First-principles data

compound; symmetry; case; method; remark; computed bandgap energy [eV]
In3Zr3Sc; P63/m, No. 176; (0001) surface plane, d_slab = 4.9 Å; DFT (r2SCAN); -; 0.00
BaMgCu2; P63/mmc; (10-10) surface, 7.8 Å film; HSE12; -; 0.00
MoHfN2; Pnma, No. 62; (1 0 0) surface plane, d_slab = 13.6 Å; HSE12s; -; 0.00
AuPdSrSi2; I-4m2, No. 119; (1 0 0) surface plane, d_slab = 8.7 Å; DFT (LDA); -; 0.00
Au2K2Cs; Cmc21, No. 36; (1 0 0) surface plane, d_slab = 7.7 Å; HSE12s; -; 0.00
BiYLa; P4/nmm, No. 129; -; DFT (r2SCAN); -; 0.00
InCaN; -; (100) slab, thickness ≈ 11 Å, indices referred to the ordered cell; DFT (PBEsol); -; 0.00
Hf3S2Se3Te; Cm; sheet, 1 layer; HSE06+D3; -; 0.80
Li2RbBrCl2; Immm, No. 71; -; hybrid DFT (HSE06); -; 6.09
SrBe2N2; I4/mcm; -; optB86b-vdW; -; 1.86
Ni3Te2Se4; C2/m; (110) surface, 10.8 Å film; hybrid DFT (HSE06); -; 0.00
InAl3Au4Ti4; Imm2, No. 44; -; DFT (PBEsol); -; 0.00
NiAl2; -; (100) film, about 13 Å thick ({111} on the underlying cubic axes), with Ga for the outermost Al; DFT (r2SCAN); -; 0.00
NaGaSi; P63/mmc; (11-20) surface, 4.1 Å film; HISS; -; 1.14
CaIrFeGe2; I-4m2; (100) surface, 6.1 Å film; hybrid DFT (HSE06); -; 0.00
CoAgCl3; Cmc21, No. 36; -; HISS; not the ground state; 4.38
SnNi2Sb; P-6m2, No. 187; -; HSE12s; -; 0.00
AlZnCu2Te4; Fmm2, No. 42; -; hybrid DFT (HSE06); -; 0.00
Al2BaTe4; P4/nbm, No. 125; (1 0 1) surface plane, d_slab = 13.1 Å; N12; -; 1.81
Zn2IrMg; I4/mmm, No. 139; -; hybrid DFT (HSE06); -; 0.00
TiNi2Al5; I4/mmm; (100) surface, 5.9 Å film; HSE12s; -; 0.00
Cs2PoAt6; Fm-3m, No. 225; (1 1 1) surface plane, d_slab = 13.8 Å; HISS; -; 2.09
In2SeS; Pmn21; (110) surface, 11.4 Å film; HSE12; -; 1.55
PdAg2O2; C2/m, No. 12; (1 1 0) surface plane, d_slab = 8.5 Å; GW (G0W0@r2SCAN); -; 0.84